Simulation summary

Formula	Case	Method	Remark	Result
amorphous ternary oxide containing gallium and zinc in a mole ratio of 2 to 1	O atom (bonded to 2 Ga and 1 Zn at 1.80 to 2.13 Å), defect-free, melt-quenched sample 7	r2SCAN with semicore states	such values missed their lab check; a learned potential made the glass	quadrupole coupling C_Q of ¹⁷O 5.20 MHz
amorphous mixed oxide of indium, gallium and zinc in the atomic proportions 3:1:1	O atom (bonded to 3 In and 1 Ga; 3.95 Å from the defect) at an O vacancy holding two H (charge 0; as two H on metals; the missing O was bonded to 2 In and 1 Ga; nearest metals In at 1.8 Å, Ga at 2.0 Å, In at 2.9 Å, Zn at 3.1 Å and In at 3.3 Å)	HSE06 on r2SCAN geometries	such values missed their lab check; a learned potential made the glass; includes a lasting rearrangement of the glass	quadrupole coupling C_Q of ¹⁷O -2.37 MHz
amorphous ternary oxide containing indium and gallium in a mole ratio of 1 to 2	O atom (bonded to 3 Ga at 1.84 to 1.90 Å), defect-free, melt-quenched sample 5	r2SCAN with semicore states	such values missed their lab check; a learned potential made the glass	quadrupole coupling C_Q of ¹⁷O 6.83 MHz
amorphous ternary oxide containing indium and gallium in a mole ratio of 1 to 5	O atom (bonded to 3 Ga at 1.82 to 1.88 Å) (the higher in coupling of 2 such), defect-free, melt-quenched sample 4	LAK on r2SCAN geometries	such values missed their lab check; a learned potential made the glass	quadrupole coupling C_Q of ¹⁷O 4.82 MHz
amorphous ternary oxide containing indium and zinc in a mole ratio of 2 to 1	O atom (neighbours In at 2.16 Å (which has 4 O), In at 2.18 Å (5 O), In at 2.21 Å (6 O), In at 2.21 Å (6 O); 2.53 Å from the defect) at an O vacancy holding one H (charge -1; as H on metal; the missing O was bonded to 3 In; nearest metals In at 1.7 Å, In at 2.3 Å, In at 2.5 Å, In at 3.0 Å and In at 3.0 Å)	HSE06 on r2SCAN geometries	such values missed their lab check; a learned potential made the glass; the structure isn't a minimum in HSE06; it may ionize in a larger cell; metals trap two of the electrons, and in HSE06 such forms are almost never as stable as charge +1	quadrupole coupling C_Q of ¹⁷O 1.68 MHz; field-gradient asymmetry η 0.42
amorphous mixed oxide of indium, gallium and zinc in the atomic proportions 3:2:1	O atom (bonded to 2 In and 1 Ga; 3.43 Å from the defect) at an O vacancy (charge +2; the missing O was bonded to 1 In and 2 Ga; nearest metals In at 1.9 Å, Ga at 2.2 Å, Ga at 2.7 Å, Ga at 3.4 Å and Ga at 3.5 Å)	LAK on r2SCAN geometries	such values missed their lab check; a learned potential made the glass; includes a lasting rearrangement of the glass	quadrupole coupling C_Q of ¹⁷O 5.12 MHz
amorphous mixed oxide of indium, gallium and zinc in the atomic proportions 2:3:1	O atom (bonded to 1 In and 2 Ga; to 2 In and 2 Ga without the defect; 3.09 Å from the defect) at an O vacancy (charge 0; the missing O was bonded to 3 In; nearest metals In at 1.4 Å, In at 2.1 Å, In at 2.2 Å, Ga at 3.1 Å and Zn at 3.3 Å)	LAK on r2SCAN geometries	such values missed their lab check; a learned potential made the glass	quadrupole coupling C_Q of ¹⁷O 4.49 MHz
amorphous In-Zn oxide (In:Zn = 1:2)	O atom (bonded to 2 In and 2 Zn at 2.04 to 2.21 Å), defect-free, quenched sample 4	LAK on r2SCAN geometries	such values missed their lab check; a learned potential made the glass	quadrupole coupling C_Q of ¹⁷O 1.72 MHz
amorphous mixed oxide of indium, gallium and zinc in the atomic proportions 1:3:2	O atom (bonded to 1 In, 1 Ga and 1 Zn; 2.35 Å from the defect) at interstitial H (charge +1; as a hydroxyl; nearest metals Ga at 2.5 Å, Ga at 2.5 Å, Ga at 3.3 Å, Zn at 3.4 Å and Ga at 3.5 Å)	HSE06 on r2SCAN geometries	such values missed their lab check; a learned potential made the glass	quadrupole coupling C_Q of ¹⁷O 4.71 MHz
amorphous mixed oxide of indium, gallium and zinc in the atomic proportions 2:1:2	O atom (bonded to 3 In; to 3 In and 1 Zn without the defect; 3.31 Å from the defect) at interstitial H (charge -1; as H on metal; nearest metals Zn at 1.6 Å, In at 2.1 Å, In at 2.6 Å, In at 3.0 Å and In at 3.4 Å)	LAK on r2SCAN geometries	such values missed their lab check; a learned potential made the glass; usually not the lowest form at this charge	quadrupole coupling C_Q of ¹⁷O 4.83 MHz
amorphous mixed oxide of indium, gallium and zinc in the atomic proportions 1:2:1	O atom (bonded to 3 In and 1 Zn; 3.13 Å from the defect) at an O vacancy with one H 3.3 Å away (charge -1; as H on metal; the missing O was bonded to 2 Ga and 1 Zn; the metals nearest to the vacant site are In at 1.5 Å, Ga at 1.8 Å, Zn at 2.1 Å, In at 3.2 Å and Ga at 3.3 Å)	r2SCAN meta-GGA	such values missed their lab check; a learned potential made the glass; metals trap two of the electrons, and in HSE06 such forms are almost never as stable as charge +1	quadrupole coupling C_Q of ¹⁷O 3.90 MHz; field-gradient asymmetry η 0.63
amorphous ternary oxide containing indium and zinc in a mole ratio of 5 to 1	O atom (bonded to 3 In; 3.54 Å from the defect) at an O vacancy (charge +2; the missing O was bonded to 4 In; nearest metals In at 2.3 Å, In at 2.7 Å, In at 2.7 Å, In at 2.8 Å and In at 3.4 Å)	LAK on r2SCAN geometries	such values missed their lab check; a learned potential made the glass	quadrupole coupling C_Q of ¹⁷O 3.87 MHz